Computed values

At the DFT (LDA) level, Mg4STe3 (R3m) shows a hole conductivity effective mass (directional harmonic mean) of 0.451 m_0.
At the DFT (r2SCAN) level, Bi3ScAs4O16 (P2, no. 3) shows a hole conductivity effective mass (directional harmonic mean) of 0.884 m_0, a maximum phonon frequency at Γ (simulation cell) of 832.7 1/cm and a ΔE_mix vs. Pbcn BiAsO4 and Pbcn ScAsO4 of 14.84 meV atom⁻¹.
According to BEEF-vdW, AlCdPSe (R3m, no. 160) has a hole conductivity effective mass (directional harmonic mean) of 0.309 m_0.
At the DFT (r2SCAN) level, AlLiRbCsH6 (P3m1, no. 156) shows a hole conductivity effective mass (directional harmonic mean) of 1.131 m_0, a maximum phonon frequency at Γ (simulation cell) of 1489 1/cm and a ΔE_mix vs. P-3m1 Rb2LiAlH6 and P-3m1 Cs2LiAlH6 of 3.872 meV atom⁻¹.
At the DFT (r2SCAN) level, Au3Rb2KCs3Cl3 (Cm, no. 8) (remark: doubtful) shows a hole conductivity effective mass (directional harmonic mean) of 3.459 m_0.
According to DFT (r2SCAN), Cd4ZnS4Te (I-4, no. 82) has a hole conductivity effective mass (directional harmonic mean) of 0.350 m_0.
According to SCAN+rVV10, ZnRbSbI6 (P312, no. 149) (remark: doubtful) has a hole conductivity effective mass (directional harmonic mean) of 2.859 m_0.
At the DFT-PBEsol level, AlSc2GaN4 (Cm, no. 8) shows a hole conductivity effective mass (directional harmonic mean) of 0.436 m_0, a VRH shear modulus G of 138.7 GPa, an E_VRH of 342.8 GPa, a maximum phonon frequency at Γ (simulation cell) of 685.2 1/cm, a ΔE_mix vs. C2/m GaAl3N4 and C2/m GaSc3N4 of 50.82 meV atom⁻¹ and a ν (Hill average) of 0.236.
At the HSE06+D3(BJ) level, Au2P2SeS3 (P1, no. 1) shows a hole conductivity effective mass (directional harmonic mean) of 0.642 m_0 and a ΔE_mix vs. Cm AuPS2 and Cm AuPSe2 of 10.37 meV atom⁻¹.
At the DFT (r2SCAN) level, Ga2CuAgS2Te2 (C2, no. 5) shows a hole conductivity effective mass (directional harmonic mean) of 0.251 m_0 and a maximum phonon frequency at Γ (simulation cell) of 314.6 1/cm.
At the DFT-PBEsol level, BiK2CsF6 (R3, no. 146) (remark: doubtful) shows a hole conductivity effective mass (directional harmonic mean) of 5.190 m_0.
At the DFT (r2SCAN) level, Zr2HfCa3N6 (C2/m, no. 12) shows a hole conductivity effective mass (directional harmonic mean) of 0.411 m_0, a maximum phonon frequency at Γ (simulation cell) of 621.1 1/cm and a ΔE_mix vs. R-3m CaHfN2 and R-3m CaZrN2 of 0.780 meV atom⁻¹.
At the vdW-DF3-opt1 level, Zn3Mg3Se5Te (P3m1, no. 156) shows a hole conductivity effective mass (directional harmonic mean) of 0.308 m_0.
At the DFT (r2SCAN) level, MgSr4Te5 (I4/mmm, no. 139) shows a hole conductivity effective mass (directional harmonic mean) of 0.443 m_0.
According to v2-sregTM, SnIn2Te5 (P1, no. 1) (remark: doubtful) has a hole conductivity effective mass (directional harmonic mean) of 0.498 m_0.
At the DFT (LDA) level, Pt2HfS6 (C2/m, no. 12) shows a hole conductivity effective mass (directional harmonic mean) of 1.388 m_0.